First-principles data

B1 titanium carbide, Co substituting for Ti, 1/16 substitution; optPBE-vdW; density of states within about 0.4 eV of the Fermi level 0.254 states/eV per atom
rhombohedral BiSn$_{3}$Te$_{4}$ [R$\bar{3}$m]; PBEsol; density of states within about 0.4 eV of the Fermi level 0.464 states/eV per atom
tetragonal PdTi$_{4}$ [I4/mmm], Nb substituting for Ti (next to 1 Pd and 13 Ti), 1/20 substitution; PBEsol; density of states within about 0.4 eV of the Fermi level 1.235 states/eV per atom
rhombohedral Ti$_{2}$V$_{3}$W [R$\bar{3}$m]; PBEsol; density of states within about 0.4 eV of the Fermi level 1.716 states/eV per atom